DFT results

## Ta2ZnC (P63/mmc)
DFT-r2SCAN results
unscreened plasma energy of free electrons: 2.82 eV
least unscreened plasma energy over polarisations: 2.70 eV
lowest plasmon: 20.26 eV
sunlight absorbed by an opaque piece: 46 %
daylight through a 10 nm film: 24 %
width of hyperbolic range: 0.00 eV

## AgIr2S4 (Fd-3m)
DFT-r2SCAN results
unscreened plasma energy of free electrons: 2.10 eV
lowest plasmon: 21.28 eV
sunlight absorbed by an opaque piece: 67 %
daylight through a 10 nm film: 53 %
mean interband ε2 from 800 to 2500 nm: 6.5

## Sc2Zn16Ga (R3m)
DFT-r2SCAN results
unscreened plasma energy of free electrons: 4.20 eV
least unscreened plasma energy over polarisations: 4.03 eV
lowest plasmon: 12.85 eV
sunlight absorbed by an opaque piece: 36 %
daylight through a 10 nm film: 13 %
width of hyperbolic range: 0.00 eV

## FeGe3Pr (I4mm)
DFT-r2SCAN results
unscreened plasma energy of free electrons: 3.25 eV
lowest plasmon: 15.97 eV
sunlight absorbed by an opaque piece: 44 %
daylight through a 10 nm film: 18 %
width of hyperbolic range: 0.00 eV
mean interband ε2 from 800 to 2500 nm: 33